Computed values

Q: What does hybrid DFT (HSE06) give for a substitutional Se impurity neighboring a substitutional Pt impurity (SeSi–PtSi) in Si (silicon) (charge 0, spin 1, about C3v symmetry, nucleus: Pt with 3 Si at 2.31 to 2.32 Å and 1 Se at 2.50 Å, part of the defect and with the most spin) (remark: transition-metal guests' couplings missed their lab check; the ground state is unsure; sensitive to the k-mesh; much of the isotropic part may be the PAW potential's error; rough, as it's sensitive to the k-mesh; the orbital term is left out, and may be large)?
A: The principal component of A(¹⁹⁵Pt) with the smallest absolute value is -179 MHz, the intermediate-magnitude principal value of the ¹⁹⁵Pt hyperfine tensor is -179 MHz, the largest-magnitude principal value of the ¹⁹⁵Pt hyperfine tensor is -627 MHz and the core contribution to the ¹⁹⁵Pt Fermi-contact term (A_1c) is -126 MHz.